Computed values

| crystal | system | functional | remark | result |
|---|---|---|---|---|
| 4H-polytype SiC, (0001) surface with bilayer steps, remaining dangling bonds terminated by H | reaction SiCl2(g) → SiCl2* (addition to dangling bonds; the Si atom bridges the two sites) at two neighbouring atoms of a step's edge (bare C and bare C), A = 2.62 nm² per surface cell | RPBE//r2SCAN+rVV10 | r2SCAN+rVV10 missed its lab check on barriers; a lower path may exist; a spin crossing wasn't calculated; other bonds change too | barrier height referenced to the adsorbed state 0.00 eV; transition-state energy relative to the separated reactants -1.39 eV; reverse barrier 0.30 eV |
| OH-covered Cu2O(100) (5.6 bridging OH per nm²), a model for native Cu oxide | reaction Ru(cymene)(chd) → C16H21Ru* + H* (by C-H scission; Ru(cymene)(chd) = (1,3-cyclohexadiene)(p-cymene)ruthenium), A = 1.43 nm² per cell | HSE06-D3(BJ)//r2SCAN+rVV10 | r2SCAN+rVV10 missed its lab check on barriers; a lower path may exist; crowded by its periodic images | surface reaction barrier starting from the adsorbed state 1.73 eV |
| hydroxylated α-Al2O3(0001), with 15.3 bridging OH per nm² | reaction O-Hf(NEtMe)3* + H2O → O-Hf(NEtMe)2(OH)* + HNEtMe (co-reactant's ligand exchange; following O-H* + Hf(NEtMe)4 → O-Hf(NEtMe)3* + HNEtMe; the grafted Hf is bonded to one O and two OH of the surface), 1.37 nm² cell | r2SCAN+rVV10 | this method missed its lab check on barriers | barrier height referenced to the adsorbed state 0.86 eV; transition-state energy relative to the separated reactants 0.20 eV; reverse barrier from the adsorbed products 1.49 eV |
| a-TiO2 surface terminated by OH (4.1 nm⁻²), with Ru(dmbd)(CO)2 chemisorbed through loss of CO from Ru(dmbd)(CO)3 | reaction Ru(dmbd)(CO)2* + H2 → Ru(dmbd)(CO)2(H2) (which leaves the surface), A = 1.46 nm² per cell | r2SCAN+rVV10 | not checked against measurements; one patch of a glass that a learned potential made | surface reaction barrier starting from the adsorbed state 0.64 eV; transition-state energy relative to the separated reactants 0.39 eV; energy of the adsorbed products relative to the separated reactants -0.18 eV; ΔE, separated reactants → separated products 0.61 eV; energy required to desorb the gaseous product 0.79 eV |
| Pt(111), with a quarter layer of O in fcc hollows (2×2) | reaction RuCp2 → Ru(C5H5)* + C5H5* (dissociative adsorption), A = 1.07 nm² per surface cell | RPBE//r2SCAN+rVV10 | r2SCAN+rVV10 missed its lab check on barriers; a lower path may exist; its electronic state is in doubt | barrier height referenced to the adsorbed state 1.42 eV; transition-state energy relative to the separated reactants 1.71 eV; reverse barrier 0.17 eV; overall barrier height, largest energy difference between any state and a later, higher one 1.88 eV |
| monoclinic HfO2(-111) with hydroxyl coverages of 2.3 OH/nm² (terminal) and 2.3 OH/nm² (bridging) | reaction OH* + EtSH → SEt* + H2O (surface group's replacement), A = 1.31 nm² per surface cell | HSE06-D3(BJ)//r2SCAN+rVV10 | not checked against measurements; the barrier may be largely the molecule's release from another site | barrier height referenced to the adsorbed state 0.37 eV; transition-state energy relative to the separated reactants -0.83 eV; reverse barrier from the adsorbed products 0.32 eV; overall energy barrier including desorption (largest rise from any state to a later one) 1.05 eV |
| H-terminated Si(001)-(2×1) except at the reaction site | reaction Cl* + H* → HCl(g) (recombinative desorption; both atoms leave one Si atom) with both atoms from the first of two neighbouring top atoms that aren't dimerised (SiH-Cl and GeH-H), A = 2.36 nm² per surface cell | rev-vdW-DF2//r2SCAN+rVV10 | r2SCAN+rVV10 missed its lab check on barriers | activation energy 2.43 eV; reverse barrier from the adsorbed products 0.58 eV |
| bare W(110) surface | reaction Hf(NMe2)4 → C8H23HfN4* + H* (by C-H scission; Hf(NMe2)4 = tetrakis(dimethylamido)hafnium) at a full inhibitor layer of methanesulfonic acid (bound by MeSO3H → CH3SO3* + ½ H2; 6.1 per nm²), less one molecule per cell,, A = 1.48 nm² per cell | rev-vdW-DF2//r2SCAN+rVV10 | not checked against measurements; a lower path may exist; an unconfirmed saddle; its electronic state is in doubt; the inhibitors move aside, over an unknown barrier | surface reaction barrier starting from the adsorbed state 1.81 eV |